Simulation summary

formula & system & method & remark & standard deviation of the site-resolved initial-state Hf 4f XPS shifts [eV] \\
\hline
amorphous HfO2 on amorphous In2O3 & mean line of the regular Hf atoms inside the amorphous HfO2 in a stack & PBEsol on HSE06 geometries & one small model of the interface; the frozen core made Hf's shifts 21% too large in test molecules & 0.19 \\